{"compound": "monoclinic hafnium dioxide", "system": "nitrogen atom occupying an oxygen lattice site, oxygen site having 3 hafnium neighbours, mean distance 2.08 Å, excess of spin-up over spin-down worth 1 μB at charge +6 and 0 μB at charge +5, charge +5 relaxed to a metastable form", "method": "DD-r2SCAN", "remark": "it has rearranged away from the named sites; an unsure charge correction; the host also self-traps holes; such values missed their lab check", "optical ionization energy (vertical) for hole detrapping from charge +6 [eV]": 2.80}